compound, symmetry, method, computed bandgap energy [eV]
BaInO2Cl, P-6m2, r²SCAN, 2.41
NaPdF6, R-3, r²SCAN+rVV10, 0.00